{"compound": "Rb2LiPO4", "space_group": "Cmc21", "system": "gap: HSE06, wavelength: 589, thickness: 500", "method": "r²SCAN+rVV10 with independent particles and HSE06's gap, where absorption reaches 1 per μm", "remark": "1.37 eV above the gap", "photon energy at which absorption reaches 1 per μm [eV]": 7.90}
{"compound": "orthorhombic Cd2 Mg1 S3", "space_group": "Cmc21", "system": "gap: HSE06, wavelength: 450, thickness: 500", "method": "r²SCAN with independent particles and HSE06's gap, where absorption reaches 1 per μm", "photon energy at which absorption reaches 1 per μm [eV]": 2.96}